Q: What does r²SCAN+rVV10 on r²SCAN geometries give for the recoil ejection of N from the surface of β polymorph of Si3N4 with 6.0 NH2 and 6.0 NH per nm² on its (0001) facet (kick along the outward normal to the N atom, which has 3 N-Si bonds to the surface and lies 2.10 Å below the highest atom, 1.50 nm² cell at 0 K) (remark: not checked against measurements)?
A: The rigid dissociation energy for loss of neutral N (no atoms relaxed) is 11.67 eV.